Compound, System, Functional, Remark, Result
substitutional N at the O site in amorphous InGaZnO4, "O site originally coordinated by Ga (1.91 Å) and three In (2.14, 2.26, 2.33 Å), E_F at the CBM, referenced to ½N2 and ½O2", HSE, "a learned potential made the glass; not checked against measurements, and a related check on crystals missed; one site in one model", "defect formation energy, q = +1 6.33 eV; defect formation energy, q = -1 4.02 eV"
CH3NH adsorbed on Si-terminated hexagonal MoSi2(10-11), -, optB88-vdW//rev-vdW-DF2, the same calculation in rev-vdW-DF2 missed its lab check, "formation energy relative to CH4(g), NH3(g) and H2(g) -0.40 eV"
CHOH on Br/Mo(110) at an Br precoverage of 5.3 atoms/nm², periodic surface cell of 1.12 square nanometres, r2SCAN+rVV10//rev-vdW-DF2, "the same calculation in rev-vdW-DF2 missed its lab check on clean surfaces; the layer rearranges into a higher form than its reference, and a lower one may exist; an adsorbed state may be short-lived", "formation energy relative to CH4(g), H2O(g) and H2(g) 1.59 eV; ΔE_ads relative to the clean surface (positive = weaker adsorption) 0.56 eV"
one added water molecule (whole or as two hydroxyls) in amorphous In-Ga-Zn oxide (In:Ga:Zn = 4:2:3), "at a site beside a void where it rests at charge 0 as two hydroxyls, with O bonded to In at 2.21 Å, In at 2.24 Å, Zn at 2.44 Å, and O bonded to In at 2.17 Å, In at 2.21 Å, Fermi level at the conduction band minimum, against water vapour", DD-PBE0, "a learned potential made the glass; not checked against measurements, and a related check on crystals missed; without dispersion; one site in one model", "defect formation energy, q = 0 -1.03 eV"
missing N atom near the interface of a Si3N4 film on Si(111), "3.6 Å deep in amorphous Si3N4 measured from interface 2, site bonded to 3 Si atoms, Fermi level at the VBM of Si, N2 molecules as reservoir", r²SCAN, one site in one model; not converged with the cell's size; not checked against measurements, formation energy (q = -1) 3.46 eV
oxygen vacancy in amorphous In–Ga–Zn–O (In:Ga:Zn = 1:1:2), "mean over 5 sites with 1 In + 1 Ga + 2 Zn around the O site, Fermi level at the conduction band minimum, against ½O2", HSE, a learned potential made the glass; not checked against measurements, "defect formation energy, q = +2 3.60 eV"
surface-bound C2 on aluminum-terminated Al3Ta(110), -, RPBE//rev-vdW-DF2, the same calculation in rev-vdW-DF2 missed its lab check, E_form using CH4 gas and H2 gas as references 4.51 eV
Ru(cyclo[CH2CHCHCHCHCH])(CO)3 adsorbed on Ru(0001) precovered with 7.5 CO per nm², periodic surface cell of 1.59 square nanometres, optB88-vdW//rev-vdW-DF2, the same calculation in rev-vdW-DF2 missed its lab check on clean surfaces, "ΔE_f [Ru(s), CH4(g), H2O(g), H2(g) reference] 9.30 eV"
"SiH2I on Si-precovered (16.1 nm⁻²), Si-terminated CoSi2(111)", periodic surface cell of 1.12 square nanometres, rev-vdW-DF2, this method missed its lab check on clean surfaces, "formation energy relative to SiH4(g), HI(g) and H2(g) -1.51 eV; ΔE_ads relative to the clean surface (positive = weaker adsorption) 0.29 eV"
substitutional F on the O site in amorphous In-Ga-O (In:Ga = 2:1), "O position with first-shell Ga at 1.85, 1.87 Å and In at 2.30 Å in the undefected host, E_F at the CB minimum, (1/2)F2 and (1/2)O2 as energy references", r²SCAN, a learned potential made the glass; not checked against measurements; one site in one model; may include the glass's own relaxation; in a larger cell the conduction band may take its electrons, "defect formation energy, q = -1 1.54 eV"
Pt(CH3) adsorbed on Si-terminated PtSi(011) (axes b < a < c), -, RPBE//rev-vdW-DF2, the same calculation in rev-vdW-DF2 missed its lab check, formation energy E_f with respect to solid platinum and gaseous CH4 and H2 0.35 eV
substitutional Cl at the O site in amorphous In2O3, "O site, pre-defect bonds to In of 2.04/2.05/2.10 Å, E_F = E_C, vs. ½Cl2 and ½O2", DD-PBE0, a learned potential made the glass; not checked against measurements; one site in one model; may include the glass's own relaxation; includes a lasting rearrangement of the glass, "defect formation energy, q = +1 1.43 eV"
SiClN(CH3)2 adsorbate on the silicon-terminated (112) face of tetragonal-phase WSi2, -, optB88-vdW//rev-vdW-DF2, the same calculation in rev-vdW-DF2 missed its lab check, "formation energy with respect to gaseous CH4, NH3, SiH4, HCl and H2 -0.56 eV"
O-site N dopant in amorphous InGaZnO (In/Ga/Zn = 1/1/4), "mean over sites, E_F = E_CBM, vs. ½N2 and ½O2", DD-PBE0, "a learned potential made the glass; not checked against measurements, and a related check on crystals missed; a single hole may be bound too weakly", "defect formation energy, q = 0 4.66 eV"
Sc(CH3C(CH2)CH3)I2 adsorbed on a (111)-oriented Al3Sc substrate with a mixed Al/Sc terminating layer, -, r2SCAN+rVV10//rev-vdW-DF2, the same calculation in rev-vdW-DF2 missed its lab check, "ΔE_f [Sc(s), CH4(g), HI(g), H2(g) reference] -2.83 eV"
CH3CHCHC adsorbed on Ir(111), -, r2SCAN+rVV10//rev-vdW-DF2, the same calculation in rev-vdW-DF2 missed its lab check, E_form using CH4 gas and H2 gas as references 3.00 eV
interstitial molecular O2 in amorphous In-Ga-Zn-O with In:Ga:Zn of 1:3:2, "site next to a void, relaxing at q = 0 to triplet O2 with no O–metal bonds, Fermi level at the CBM, referenced to gas-phase O2", r²SCAN, "a learned potential made the glass; not checked against measurements, and a related check on crystals missed; without dispersion; one site in one model", "defect formation energy, q = 0 0.40 eV; defect formation energy, q = -1 0.27 eV; defect formation energy, q = -2 -0.10 eV"
cyclo[CH(O)CHCHCHCH] adsorbed on Rh(111) precovered with 9.9 O per nm², periodic surface cell of 1.01 square nanometres, rev-vdW-DF2, "this method missed its lab check on clean surfaces; the layer rearranges into a higher form than its reference, and a lower one may exist; the search may have missed a lower arrangement of the layer", "formation energy relative to H2O(g), CH4(g) and H2(g) 6.78 eV; ΔE_ads relative to the clean surface (positive = weaker adsorption) 1.98 eV"
"F_i defect in amorphous In-Zn oxide, cation ratio In:Zn = 2:1", "site of a twofold-coordinated fluoride anion at charge -1, F–Zn and F–In distances of 2.01 and 2.24 Å respectively, Fermi energy at the conduction band edge, with respect to ½F2", HISS, a learned potential made the glass; not checked against measurements; one site in one model, "defect formation energy, q = -1 -4.01 eV"
vacant O site near the boundary between non-crystalline Al2O3 and non-crystalline InGaZn4O7, "z = 5.2 Å into a-Al2O3 (z = 0 at interface 1), bonding neighbors: 3 Al, E_F = 0 at the a-InGaZn4O7 VBM, O2 molecules as chemical potential reference", HISS, one site in one model; a nearby site is lower; a lower state of another sort isn't counted; includes a wider rearrangement of the stack; not converged with the cell's size; a lower structure may be missing; not checked against measurements, formation energy (q = +2) -2.38 eV
N on O's site in amorphous In-Ga oxide (In:Ga = 1:1), "at an O site originally bonded to In at 2.05 Å, In at 2.06 Å, In at 2.09 Å, Fermi level at the conduction band minimum, against ½N2 and ½O2", DD-PBE0, "a learned potential made the glass; not checked against measurements, and a related check on crystals missed; one site in one model", "defect formation energy, q = +1 5.42 eV; defect formation energy, q = -1 3.86 eV"
substitutional Cl on the O site in amorphous In-Ga-O (In:Ga = 1:5), "O site, pre-defect bonds to Ga of 1.87/1.91/1.92 Å, E_F = E_C, vs. ½Cl2 and ½O2", r²SCAN, a learned potential made the glass; not checked against measurements; one site in one model; in a larger cell the conduction band may take its electrons, "defect formation energy, q = -1 4.27 eV"
CHNH adsorbed on Si/Ti-terminated Ti5Si3(0001), -, optB88-vdW//rev-vdW-DF2, the same calculation in rev-vdW-DF2 missed its lab check; the program warned about an electronic state, "formation energy relative to CH4(g), NH3(g) and H2(g) -0.58 eV"
a Si vacancy near the interface of HfO2 on Si(001), "3.1 Å into the Si from interface 1, the upper (001) face of Si against HfO2, at a site bonded to 4 Si, Fermi level at the VBM of Si, against Si", HSE, one site in one model; not checked against measurements, formation energy (q = -1) 4.60 eV; formation energy (q = -2) 5.54 eV
O interstitial near the amorphous HfO2/amorphous InGaZn4O7 interface, "1.2 Å into the amorphous HfO2 from interface 1, bonded to 2 O in charge +2 and to 2 Hf + 1 Zn in charge -2, E_F at the VBM of amorphous InGaZn4O7, vs. O2 molecules", HISS, one site in one model; the defect moves or rebonds away from this site; not checked against measurements, formation energy (q = 0) 0.36 eV; formation energy (q = -1) 3.24 eV
SiHF on the Si-terminated (021) facet of TiSi2 in the C49 structure (axis convention a < c < b), -, optB88-vdW//rev-vdW-DF2, the same calculation in rev-vdW-DF2 missed its lab check, "formation energy relative to HF(g), SiH4(g) and H2(g) -1.70 eV"
CH3NHCH2/Co(0001), -, RPBE//rev-vdW-DF2, the same calculation in rev-vdW-DF2 missed its lab check, "formation energy relative to CH4(g), NH3(g) and H2(g) 2.68 eV"
H interstitial near the amorphous HfO2/amorphous SiO2 interface, "2.3 Å from interface 2 in a-SiO2, bonded to 1 O for q = +1 and to 1 Si for q = -1, E_F at the VBM of a-HfO2, relative to H2 molecules", r²SCAN, "one site in one model; includes a wider rearrangement of the stack; the H stays a proton, with its electrons on the stack's own atoms; not checked against measurements", formation energy (q = 0) 1.66 eV
surface-bound Nb(CH3O)2 on silicon-terminated NbSi2(10-12), -, rev-vdW-DF2, this method missed its lab check, "ΔE_f [Nb(s), CH4(g), H2O(g), H2(g) reference] -0.48 eV"
Al(N(CH3)2)2 adsorbed on Al/Ni-terminated NiAl(110), -, RPBE//rev-vdW-DF2, the same calculation in rev-vdW-DF2 missed its lab check, "ΔE_f [Al(s), CH4(g), NH3(g), H2(g) reference] 3.50 eV"
SiI3 adsorbed at the (011) face of IrSi with Si termination (axis convention b < a < c), -, optB88-vdW//rev-vdW-DF2, "the same calculation in rev-vdW-DF2 missed its lab check; some starts fell apart, so it may be short-lived", "formation energy relative to HI(g), SiH4(g) and H2(g) -4.08 eV"
adsorbed CH3N(CH)CHCHNCH3 on Co/Si-terminated CoSi(100), -, optB88-vdW//rev-vdW-DF2, the same calculation in rev-vdW-DF2 missed its lab check, "formation energy relative to CH4(g), NH3(g) and H2(g) 4.71 eV"